DFT results

ZnCdMg2S4 (No. 121), Ag dopant on a Cd site, 1 in 5 by PBEsol -> net μ_spin per cell 0.923 Bohr magnetons, maximum spin magnetic moment on a single atom 0.190 Bohr magnetons
PtMg2Sr (No. 63), (0 0 1) surface, 4.1 Å film by vdW-DF-C09 (remark: doubtful: it includes the strain energy of another functional's geometry) -> surface energy per unit area 1.03 J/m2
Sc2Y2La (No. 127) by PBEsol (remark: without LO-TO splitting) -> highest-frequency Γ mode without LO–TO splitting 232 1/cm
TiAl3-type InPd3 (No. 139), Fe dopant on a Pd site (site 2 of 2), 1 in 24 by r2SCAN -> a-axis length 4.095 Å, c-axis lattice parameter 7.646 Å, average distance from the dopant site to its 12 nearest neighbors 2.802 Å, relative variation of the volume per atom -0.170 %
AuSc3O6 (No. 2), neutral Au antisite on the Sc site (6-fold site), 30-atom cell, from the pure elements by SevenNet-0 (machine-learned potential) -> formation enthalpy 9.05 eV
Zn2SeTe (No. 1), I dopant on a Se site (site 1 of 2), 1 in 8 by r2SCAN -> a-axis length 4.246 Å, unit-cell parameter b 7.256 Å, c-axis lattice parameter 7.282 Å, average distance from the dopant site to its 4 nearest neighbors 2.860 Å, relative variation of the volume per atom 3.386 %
In2AuPd8 (No. 12), (1 0 0) surface, 13.4 Å film by SG4 -> work function φ 4.35 eV
Sn2AgPd, film, in (11-20) orientation,, about 10 Å thick, with Sb for the outermost Sn by PBEsol -> average DOS within approximately ±0.2 eV of the Fermi level 0.382 states/eV per atom